Calculated properties

compound  symmetry  functional  shear modulus [GPa]  modulus of elasticity in tension [GPa]
monoclinic TlCr(SO₄)₂  C2/m  r²SCAN+U  23  58
Sc2PdS  Cmcm  r²SCAN+rVV10  48  125
monoclinic Fe₈In₂Sn  C2/m  r2SCAN  51  135
trigonal Zn₃In₂S₆  P3m1  r²SCAN+rVV10  26  68
SrSn3Te4  P4/mmm  r²SCAN+rVV10  20  51
monoclinic Ni(BF₄)F  C2/c  r²SCAN+U  23  57
Hg2ZnTe3  Cc  r²SCAN+rVV10  17  44
3R-molybdenum ditelluride  R3m  r²SCAN+rVV10  27  66
CsErO2  P63/mmc  r2SCAN  47  121
rhombohedral CaBi₃O₆  R3̄  r2SCAN  35  91
orthorhombic Fe₅Ga₃Ge₂  Cmcm  r2SCAN  68  173
Ca5Cu2N4  P4/ncc  r²SCAN+rVV10  36  92